DFT results

| crystal | space group | system | method | ⁶⁹Ga quadrupolar coupling constant CQ [MHz] | η | net spin within the atom's Voronoi cell [electrons] | PAW-sphere s spin population of the atom [electrons] | p contribution to the site's PAW-sphere spin magnetisation [electrons] | d-orbital spin population in the atom's PAW sphere [electrons] |
|---|---|---|---|---|---|---|---|---|---|
| wurtzite GaN | P63mc | Ga on N's site, charge +1, spin 3/2, about C3v symmetry, nucleus: Ga with 3 N at 1.92 Å and 1 Ga at 2.34 Å, 2.34 Å from the atom with the most spin | HSE06 hybrid DFT | 38.3 | 0.00 | 0.185 | 0.011 | 0.095 | 0.029 |